Calculated properties

DFT-r2SCAN predicts that neutral Pd_Te in Cs2PdSeTe in Imm2, orthorhombic (35-atom cell, chemical potentials of the pure elements) has a formation enthalpy of 2.59 eV.
DFT-r2SCAN predicts that neutral Co_Pt (next to 8 Ni and 4 Pt) in Fe3Co3Pt2Ni2 in P4mm, tetragonal (40-atom cell, chemical potentials of the pure elements) has a formation enthalpy of 0.31 eV.
AM05 predicts that neutral V_Y in MgYPd2 in P4/mmm, tetragonal (32-atom cell, chemical potentials of the pure elements) (remark: doubtful: it includes the strain energy of another functional's geometry) has a formation enthalpy of 2.64 eV.
DFT-HSE06 predicts that neutral Cu_i in La4Pt3Cu in Pmm2, orthorhombic (32-atom cell, chemical potentials of the pure elements) (remark: doubtful: it includes the strain energy of another functional's geometry) has a formation enthalpy of 0.88 eV.
BEEF-vdW gives neutral Sn_Fe in FeCoSn4 in I422, tetragonal (24-atom cell, chemical potentials of the pure elements) (remark: doubtful: it includes the strain energy of another functional's geometry) a formation enthalpy of 2.15 eV.
PET-OMat-S (machine-learned potential) predicts that neutral Zn_Hg in HgZn2SSe2 in Cm, monoclinic (36-atom cell, chemical potentials of the pure elements) has a formation enthalpy of -1.10 eV.
DFT-HSE06 gives a neutral H interstitial in KVS2O8 in C2/m (36-atom cell, from the pure elements) (remark: doubtful: it includes the strain energy of another functional's geometry) a formation enthalpy of 1.29 eV.
HSE06+D3(BJ) gives neutral Te_S (site 2 of 2) in In6TeS2Se3 in Cm, monoclinic (36-atom cell, chemical potentials of the pure elements) (remark: doubtful: it includes the strain energy of another functional's geometry) a formation enthalpy of 0.64 eV.
PET-OMat-S (machine-learned potential) predicts that neutral V_Si (site 1 of 6) in Si6Ge5Sn in Pm, monoclinic (24-atom cell, chemical potentials of the pure elements) has a formation enthalpy of 2.47 eV.
DFT-HSE06 gives neutral V_Ti (site 3 of 4) in ordered Hf0.125Ti0.875N in Cmmm, orthorhombic (32-atom cell, chemical potentials of the pure elements) (remark: doubtful: it includes the strain energy of another functional's geometry) a formation enthalpy of 2.76 eV.
r²SCAN+SOC gives neutral Y_Pt (next to 3 Ga, 1 Pd, 3 Pt and 4 Y) in Y2Pt3PdGa2 in P3m1, trigonal (32-atom cell, chemical potentials of the pure elements) (remark: doubtful: it includes the strain energy of another functional's geometry) a formation enthalpy of 2.22 eV.
DFT-PBEsol gives neutral V_Ni (site 3 of 4) in PtNi4CuAl6 in P4mm, tetragonal (24-atom cell, chemical potentials of the pure elements) a formation enthalpy of 1.09 eV.